Computed values

When tetragonal IrNi₂Cu₂Al₅ (P4mm) is calculated with r²SCAN, the formation energy is -0.57 eV per atom.